RPBE predicts that neutral magnesium on the tin site in LiMgPtSn in F-43m (simulation box of 32 atoms) has a DOS within ~0.4 eV of E_F of 0.251 states/eV per atom.
DFT (PBE) gives TiNbCN in P4/mmm a DOS within ~0.4 eV of E_F of 0.388 states/eV per atom.